amorphous InGaZnO₄ cooled from the melt at 3 K/ps, O atom (bonded to 1 In, 1 Ga and 1 Zn; 2.71 Å from the defect) at an O vacancy holding one H (charge +1; as H on metal; the missing O was bonded to 2 In, 1 Ga and 1 Zn; nearest metals Ga at 1.6 Å, Zn at 2.0 Å, In at 2.2 Å, In at 2.6 Å and Zn at 3.3 Å) by HSE06 on r²SCAN geometries (remark: such values missed their lab check; a learned potential made the glass) => ¹⁷O quadrupole coupling C_Q (eQV_zz/h) 5.29 MHz